According to DFT-LDA, rhombohedral Sc$_2$SeP (space group R-3m, #166) has an E$_{form}$ of -1.8 eV/atom.
According to r2SCAN+SOC, BaPdZn2 (space group R-3m) has an E$_{form}$ of -0.5 eV/atom.
At the r2SCAN meta-GGA level, rhombohedral BaLuTe$_2$ (space group R-3m, #166) shows an E$_{form}$ of -1.7 eV/atom.
According to SCAN+rVV10, tetragonal Ta$_2$Ni$_4$Al$_3$Ge$_3$ (space group I4/mmm, #139) has an E$_{form}$ of -0.4 eV/atom.
At the r2SCAN meta-GGA level, monoclinic SnSiS$_2$Se$_2$ (space group C2, #5) shows an E$_{form}$ of -0.5 eV/atom.
According to TM, HfNb2Au9 (space group P-3m1) (remark: doubtful: it includes the strain energy of another functional's geometry) has an E$_{form}$ of 0.1 eV/atom.
At the BLYP level, tetragonal CaCuGa$_6$ (space group P4/mmm, #123) (remark: doubtful: it includes the strain energy of another functional's geometry) shows an E$_{form}$ of -0.2 eV/atom.
According to optB86b-vdW, orthorhombic Sr$_2$Zn$_2$Al (space group Immm, #71) (remark: doubtful: it includes the strain energy of another functional's geometry) has an E$_{form}$ of -0.3 eV/atom.
At the HSE06 hybrid DFT level, monoclinic Sr$_5$Te$_3$SSe (space group Cm, #8) shows an E$_{form}$ of -2.1 eV/atom.
According to HSE06 hybrid DFT, Cd3S2Se (space group R3m) has an E$_{form}$ of -0.8 eV/atom.
According to vdW-DF2, trigonal TaNb$_2$Si$_3$C$_6$ (space group P3m1, #156) (remark: doubtful: it includes the strain energy of another functional's geometry) has an E$_{form}$ of 0.0 eV/atom.
At the r2SCAN+rVV10 level, tetragonal SrAuSn$_2$Si (space group I4mm, #107) shows an E$_{form}$ of -0.4 eV/atom.
At the RPA@r2SCAN level, tetragonal MoPt$_2$Cu (space group P4/mmm, #123) (remark: doubtful: it includes the strain energy of another functional's geometry) shows an E$_{form}$ of -0.3 eV/atom.
According to r2SCAN+rVV10, monoclinic Nb1 Te4 W1 (space group P2/m) has an E$_{form}$ of -0.2 eV/atom.
At the DFT-LDA level, rhombohedral Ge$_3$S$_5$Se (space group R3, #146) shows an E$_{form}$ of -0.3 eV/atom.
At the PET-OMat-S (machine-learned potential) level, trigonal Ge$_2$SnS$_2$Se (space group P3m1, #156) shows an E$_{form}$ of -0.3 eV/atom.
According to PET-OMat-S (machine-learned potential), Nb2Ta3 (space group C2/m) has an E$_{form}$ of 0.0 eV/atom.
According to DFT (PBEsol), monoclinic Ag1 O3 Se1 (space group P2₁/m) has an E$_{form}$ of -0.4 eV/atom.
At the rev-vdW-DF2 level, tetragonal LaPtAs (space group I4$_1$md, #109) shows an E$_{form}$ of -1.3 eV/atom.
At the HSE06 hybrid DFT level, ZrTi2CuIn2 (space group I4/mmm) shows an E$_{form}$ of -0.2 eV/atom.
According to SCAN, orthorhombic HfPtGa$_2$ (space group Cmcm, #63) (remark: doubtful: it includes the strain energy of another functional's geometry) has an E$_{form}$ of -0.9 eV/atom.
At the r2SCAN meta-GGA level, TlIn4Cl2Br3 (space group C2/m) shows an E$_{form}$ of -0.9 eV/atom.
At the DFT (PBEsol) level, tetragonal ScNb$_2$Mn$_3$ (space group P4/mmm, #123) shows an E$_{form}$ of -0.1 eV/atom.
According to r2SCAN meta-GGA, orthorhombic CaSn$_2$ (space group Cmcm, #63) has an E$_{form}$ of -0.4 eV/atom.